Simulation summary

Within PBE+D3(BJ), a (001)-oriented surface of ordered Sn0.25Ge0.75 (C2/m, #12) (H-capped slab of thickness 7.2 Å) is found to have a calculated band-gap energy of 1.07 eV.
Within DFT-PBE, the (100) surface of IrPd2NiGe2 (P4/nmm) (7.4 Å film) is found to have a calculated band-gap energy of 0.00 eV.